Task: estimate the GGA-PBE result for Co$_{20}$Mn$_{3}$P$_{6}$ (Fm-3m).
Answer: heat of formation -0.3 eV atom⁻¹

Q: What does SCAN give for K$_{2}$SeBr$_{6}$ (potassium hexabromoselenate(IV)) (Fm-3m) (remark: doubtful: it includes the strain energy of another functional's geometry)?
A: The heat of formation is -1.1 eV atom⁻¹.

Q: What does SevenNet-l3i5 (machine-learned potential) give for SnGe$_{2}$Si$_{3}$N$_{8}$ (C2)?
A: The mean atomic volume is 11 Å3/atom.

Q: What does GGA-PBEsol give for HfSiO$_{4}$ (hafnium(IV) silicate) (P321)?
A: The computed band-gap energy is 4.6 eV.
As measured, HfSiO4 (amorphous) has a band gap of 6.0 eV.